Computed values

Calculations on neutral antisite Au on the Ga sublattice in Au₃GaAl₂ intermetallic (P2₁/m, no. 11) (supercell size: 24 atoms) with HSEsol yield a density of states within about 0.4 eV of the Fermi level of 0.244 states/eV per atom.

With PBEsol, we obtain for a neutral Bi-on-V antisite in PbBiVO5 (P-1) (32-atom cell, from the pure elements) (remark: doubtful: this method may have relaxed the cell to another structure than the given one) a formation energy of 7.27 eV.

With HSE06, we obtain for the neutral Rb vacancy (site 2 of 2) in Rb₂LaBiSe₄ (rubidium lanthanum bismuth selenide) (P2/m, no. 10) (32-atom cell, μi = μi(pure element)) (remark: doubtful: it includes the strain energy of another functional's geometry) a formation energy of 3.59 eV.

With BEEF-vdW, we obtain for P substituting for N (site 4 of 5) in Hf8CN5 (P1) (1 in 10) (remark: doubtful: it includes the strain energy of another functional's geometry) a substitution energy of 2.50 eV.

Calculations on a (001) slab of SrCuInSe₃ (strontium copper indium selenide) (P2₁/m, no. 11) (17.0 Å thick film) with MACE-MPA-0 (machine-learned potential) yield a surface energy of 0.29 J/m2.

With HISS, we obtain for the (110) surface of Ba2CdAsBi (Cmc21) (18.3 Å film) an electron affinity of 1.97 eV.

Calculations on the (110) surface of Y2ZrAs3 (I4/mmm) (11.2 Å film) with HISS yield a work function of 3.43 eV.

Calculations on Ba₂Rh₃IrSn₄ intermetallic (P-4m2, no. 115) with r²SCAN+SOC yield a density of states within about 0.4 eV of the Fermi level of 0.595 states/eV per atom.

Calculations on a Ge-for-Bi substitution (site 1 of 2) in KNaMg₂Bi₂ intermetallic (P4mm, no. 99) (1 in every 8 substituted) with r2SCAN (remark: doubtful) yield a net spin moment of the cell of 0.333 μB and a largest spin moment on one atom of 0.080 μB.

With PBEsol, we obtain for LaCuO₃ (lanthanum copper oxide) (P2₁/c, no. 14) a calculated band gap of 0.88 eV.

With r2SCAN, we obtain for a (110) slab of GdCu₂In intermetallic (Fm-3m, no. 225) (4.6 Å thick film) a net magnetic moment of 1.90 μB/atom.

With BEEF-vdW, we obtain for Ti₃FeAl₃Si₂ (titanium iron aluminum silicide) (P31m, no. 157) a density of states within about 0.4 eV of the Fermi level of 0.755 states/eV per atom.